DFT results

CsMgBi(100) surface (space group P4/nmm, #129) (12.5 Å thick film) was studied in BLYP+D3(BJ), where its computed E$_{gap}$ equals 0.52 eV. Within HSE06 hybrid DFT, MgCd$_{3}$Ga$_{5}$ (space group Fmm2, #42) is found to have a computed E$_{gap}$ of 0.00 eV. Within HSE06 hybrid DFT, the (100) surface of Pt6Ag5 (space group C2/m) (14.7 Å film) is found to have a computed E$_{gap}$ of 0.00 eV. Ba$_{2}$HgSbBi(100) surface (space group Cmc2$_{1}$, #36) (7.4 Å thick film) was studied in SG4, where its computed E$_{gap}$ equals 0.66 eV. Rb$_{5}$Au$_{3}$O$_{2}$(100) surface (space group Pbam, #55) (11.0 Å thick film) was studied in AM05, where its computed E$_{gap}$ equals 0.67 eV. Within HSEsol, the (110) surface of Sc4PS4 (space group I4/m) (5.8 Å film) is found to have a computed E$_{gap}$ of 0.00 eV. Within r²SCAN+rVV10, Hf$_{2}$NiAsP(10$\bar{1}$0) surface (space group P6$_{3}$/mmc, #194) (9.8 Å thick film) is found to have a computed E$_{gap}$ of 0.00 eV. YCuBC(100) surface (space group P4/nmm, #129) (5.3 Å thick film) was studied in HSE06 hybrid DFT, where its computed E$_{gap}$ equals 0.00 eV. Within HSE06 hybrid DFT, the (11-20) surface of Sr2RhGa (space group R3m) (10.7 Å film) is found to have a computed E$_{gap}$ of 0.00 eV. Within DFT (PBEsol), ZrNi$_{4}$P$_{2}$(001) surface (space group P4$_{2}$/mnm, #136) (7.1 Å thick film) is found to have a computed E$_{gap}$ of 0.00 eV. CuTa$_{2}$O$_{6}$(001) surface (space group P$\bar{1}$, #2) (11.9 Å thick film) was studied in PBEsol+DMFT (remark: not the ground state), where its computed E$_{gap}$ equals 2.95 eV. In experiments on bulk CuTa2O6 (phase not stated), the band gap is 2.4 eV. MgLa$_{6}$Sn (space group P4/mmm, #123) was studied in r2SCAN meta-GGA, where its computed E$_{gap}$ equals 0.00 eV. Within HSE06 hybrid DFT, Zr$_{2}$MoN$_{3}$(100) surface (space group C2/m, #12) (5.7 Å thick film) is found to have a computed E$_{gap}$ of 0.00 eV. Gd2S3-type Sc$_{2}$O$_{3}$ was studied in r²SCAN+rVV10, where its computed E$_{gap}$ equals 2.84 eV. When Sc2O3 (Ia-3) is measured, the band gap is 5.7 eV. Y$_{2}$ZnGa$_{3}$ (space group P3m1, #156) was studied in HSE06 hybrid DFT, where its computed E$_{gap}$ equals 0.00 eV. Within HSE06 hybrid DFT, HfCoPt$_{2}$(100) surface (space group I4/mmm, #139) (3.9 Å thick film) is found to have a computed E$_{gap}$ of 0.00 eV. NaSO$_{4}$(001) surface (space group P$\bar{1}$, #2) (17.3 Å thick film) was studied in DFT-LDA, where its computed E$_{gap}$ equals 4.15 eV. Within DFT-LDA, Al$_{2}$CO(110) surface (space group I$\bar{4}$2d, #122) (9.4 Å thick film) is found to have a computed E$_{gap}$ of 1.21 eV. Within MVS, ScAgSe$_{2}$(10$\bar{1}$0) surface (space group P$\bar{3}$m1, #164) (16.7 Å thick film) is found to have a computed E$_{gap}$ of 1.28 eV. Within HSE06 hybrid DFT, Li2Cu6ZrTiTe8 (space group F-43m) is found to have a computed E$_{gap}$ of 1.91 eV. AgInS2O8 (space group C2/m) was studied in MS2, where its computed E$_{gap}$ equals 2.61 eV. The (101) surface of Sc5Ir4In (space group P4/mmm) (9.2 Å film) was studied in LAK, where its computed E$_{gap}$ equals 0.00 eV. Within OFR2, IrPdGe$_{2}$(100) surface (space group Pmn2$_{1}$, #31) (7.3 Å thick film) is found to have a computed E$_{gap}$ of 0.00 eV. Within HSE06 hybrid DFT, HgZn$_{2}$S$_{3}$(010) surface (space group Fdd2, #43) (11.7 Å thick film) is found to have a computed E$_{gap}$ of 2.55 eV.